the gas-phase dissociative electron attachment e⁻ + BH2(NHtBu) → BH2 + NHtBu⁻ was studied in r2SCAN-D4//ωB97X-D3(BJ) (remark: not checked against measurements), where its thermochemical threshold energy at 0 K equals 4.91 eV.

the electron-attachment-induced cleavage of vapor-phase SiFCl2Br into neutral SiFCl2 and the atomic bromine anion was studied in PBE0-D3(BJ)//ωB97X-D3(BJ) (remark: not checked against measurements), where its thermochemical threshold energy at 0 K equals 0.69 eV.

Within r2SCAN-D4//ωB97X-D3(BJ), the gas-phase electron–HfOBr collision process yielding the HfBr⁺ fragment ion, a neutral O atom and 2 free electrons (remark: not checked against measurements) is found to have a thermochemical threshold energy at 0 K of 14.69 eV.

the gas-phase dissociative electron attachment e⁻ + CH3C≡CH → CH3CC⁻ + H (parent molecule: propyne) was studied in r2SCAN-D4//ωB97X-D3(BJ) (remark: not checked against measurements), where its thermochemical threshold energy at 0 K equals 2.94 eV.

Within B2GP-PLYP-D3(BJ)//ωB97X-D3(BJ), the gas-phase dissociative ionization e⁻ + EtCOMe → CH3CHC(O)CH3 + H⁺ + 2 e⁻ (parent molecule: 2-butanone) (remark: this method's mean absolute error is over its lab check's limit) is found to have a thermochemical threshold energy at 0 K of 17.36 eV.

the gas-phase dissociative ionization e⁻ + ZnCl2(NHMe2) → ZnCl2⁺ + HNMe2 + 2 e⁻ was studied in B2GP-PLYP-D3(BJ)//ωB97X-D3(BJ) (remark: not checked against measurements), where its thermochemical threshold energy at 0 K equals 12.80 eV.

the gas-phase dissociative electron attachment e⁻ + CpH → C5H5⁻ (SMILES [C]1=CCC=C1) + H (parent molecule: cyclopentadiene) was studied in ωB97M-V//ωB97X-D3(BJ) (remark: not checked against measurements), where its thermochemical threshold energy at 0 K equals 3.81 eV.

dissociative electron attachment to gas-phase RuO2Cl2 yielding RuOCl2⁻ + O was studied in r2SCAN-D4//ωB97X-D3(BJ) (remark: not checked against measurements), where its thermochemical threshold energy at 0 K equals 1.45 eV.

dissociative electron attachment to gas-phase TaCl3I yielding TaCl2I⁻ + Cl was studied in B2GP-PLYP-D3(BJ)//ωB97X-D3(BJ) (remark: not checked against measurements), where its thermochemical threshold energy at 0 K equals 3.02 eV.

Within r2SCAN-D4//ωB97X-D3(BJ), the Cl⁻ + TiCl2(NH3)⁺ ion-pair channel of gas-phase TiCl3(NH3) under electron impact (remark: not checked against measurements) is found to have a thermochemical threshold energy at 0 K of 7.68 eV.

Within B2GP-PLYP-D3(BJ)//ωB97X-D3(BJ), the gas-phase dissociative ionization e⁻ + InMe3(OMe2) → InMe2(OMe2) + CH3⁺ + 2 e⁻ (remark: not checked against measurements) is found to have a thermochemical threshold energy at 0 K of 12.54 eV.

Within ωB97M-V//ωB97X-D3(BJ), the gas-phase dissociative electron attachment e⁻ + Ti(OiPr) → Ti + OiPr⁻ (remark: not checked against measurements; a ground state's spin is unsure) is found to have a thermochemical threshold energy at 0 K of 2.15 eV.

Within r2SCAN-D4//ωB97X-D3(BJ), the electron-attachment-induced cleavage of vapor-phase SiH(SH) into neutral Si(SH) and the atomic hydrogen anion (remark: not checked against measurements) is found to have a thermochemical threshold energy at 0 K of 2.37 eV.

the gas-phase electron–CrO2(NH2)2 collision process yielding the CrO(NH2)2⁺ fragment ion, a neutral O atom and 2 free electrons was studied in B2GP-PLYP-D3(BJ)//ωB97X-D3(BJ) (remark: not checked against measurements; the double hybrid and the other functionals disagree; a structure keeps a stray imaginary mode; spin-contaminated), where its thermochemical threshold energy at 0 K equals 14.74 eV.

Within r2SCAN-D4//ωB97X-D3(BJ), the gas-phase dissociative electron attachment e⁻ + ClNO → NO + Cl⁻ (remark: not checked against measurements) is found to have a thermochemical threshold energy at 0 K of -1.67 eV.

the gas-phase ion-pair formation e⁻ + Ir(CO)(N2) → Ir(CO)⁻ + N2⁺ + e⁻ was studied in CCSD(T)//ωB97X-D3(BJ) (remark: not checked against measurements; includes a large, rough spin-orbit shift), where its thermochemical threshold energy at 0 K equals 15.14 eV.

the gas-phase dissociative ionization e⁻ + TaCl3 → TaCl2⁺ + Cl + 2 e⁻ was studied in ωB97M-V//ωB97X-D3(BJ) (remark: not checked against measurements; a ground state's spin is unsure; spin-contaminated), where its thermochemical threshold energy at 0 K equals 12.68 eV.

Within r2SCAN-D4//ωB97X-D3(BJ), the gas-phase dissociative electron attachment e⁻ + GaMe2(SH) → GaMe2 + SH⁻ (remark: not checked against measurements) is found to have a thermochemical threshold energy at 0 K of 1.54 eV.

Within r2SCAN-D4//ωB97X-D3(BJ), the gas-phase dissociative electron attachment e⁻ + Ga(SiH3) → Ga + SiH3⁻ (remark: not checked against measurements) is found to have a thermochemical threshold energy at 0 K of 0.86 eV.

Within r2SCAN-D4//ωB97X-D3(BJ), the gas-phase dissociative ionization e⁻ + BMe2(NSi2H6) → BMe2⁺ + NSi2H6 + 2 e⁻ (remark: not checked against measurements) is found to have a thermochemical threshold energy at 0 K of 11.48 eV.

the gas-phase dissociative ionization e⁻ + SiH3(iBu) → SiH3 + iBu⁺ (rearranged) + 2 e⁻ was studied in PBE0-D3(BJ)//ωB97X-D3(BJ) (remark: not checked against measurements), where its thermochemical threshold energy at 0 K equals 9.90 eV.

the gas-phase dissociative ionization e⁻ + Ni(OH)(Me-amd) → Ni(Me-amd)⁺ + OH + 2 e⁻ (Me-amd: N,N'-dimethylacetamidinato) was studied in PBE0-D3(BJ)//ωB97X-D3(BJ) (remark: not checked against measurements), where its thermochemical threshold energy at 0 K equals 10.11 eV.

the gas-phase dissociative ionization e⁻ + MoCp2(NH2)2 → MoCp(NH2)2⁺ + Cp + 2 e⁻ was studied in ωB97M-V//ωB97X-D3(BJ) (remark: not checked against measurements; a ground state's spin is unsure), where its thermochemical threshold energy at 0 K equals 8.31 eV.

the gas-phase dissociative electron attachment e⁻ + n-C6H14 → CH3CH2CH2CH2CH2⁻ + CH3 (parent molecule: hexane) was studied in B2GP-PLYP-D3(BJ)//ωB97X-D3(BJ) (remark: not checked against measurements), where its thermochemical threshold energy at 0 K equals 3.80 eV.